Computed values

Q: What does MACE-MPA-0 (machine-learned potential) give for a neutral Sc vacancy in a sheet of ScGaS$_3$ (35-site supercell, all Δμ = 0 relative to the elemental phases)?
A: The ΔE$_f$ is 8.52 eV.

Task: estimate the PBE result for a neutral Pd vacancy in FeCoPd (space group I4mm, No. 107) (27-site supercell, all Δμ = 0 relative to the elemental phases).
Answer: ΔE$_f$ 1.85 eV

Q: What does MACE-MPA-0+D3(BJ) (machine-learned potential) give for a neutral H vacancy (site 1 of 3) in triarsenic acid (H$_5$As$_3$O$_{10}$) (space group P-1, No. 2) (36-site supercell, all Δμ = 0 relative to the elemental phases)?
A: The ΔE$_f$ is 2.53 eV.

Q: What does revPBE give for neutral O in an interstitial position in tetragonal tungsten disilicide (-2.4% biaxial (001) strain, 27-atom supercell, W-rich conditions) (remark: doubtful: it includes the strain energy of another functional's geometry)?
A: The ΔE$_f$ is 3.45 eV.

Task: estimate the LDA result for a neutral Se vacancy (site 2 of 4) in a sheet of GeSb$_2$Se$_4$ (28-site supercell, all Δμ = 0 relative to the elemental phases) (remark: doubtful: it includes the strain energy of another functional's geometry).
Answer: ΔE$_f$ 1.74 eV

Q: What does r2SCAN give for a neutral H interstitial in AgO (space group P42/mmc) (32-atom cell, O-rich) (remark: doubtful: it includes the strain energy of another functional's geometry)?
A: The ΔE$_f$ is -0.67 eV.

Q: What does rev-vdW-DF2 give for a neutral Se vacancy (site 2 of 7) in Hf$_3$TaSe$_7$Te (space group P3m1, No. 156) (36-site supercell, all Δμ = 0 relative to the elemental phases) (remark: doubtful: it includes the strain energy of another functional's geometry)?
A: The ΔE$_f$ is 2.78 eV.

Task: estimate the PBEsol result for a neutral Sc vacancy (site 1 of 2) in YSc$_2$N$_3$ (space group C2/m, No. 12) (24-site supercell, all Δμ = 0 relative to the elemental phases) (remark: doubtful: it includes the strain energy of another functional's geometry).
Answer: ΔE$_f$ 9.74 eV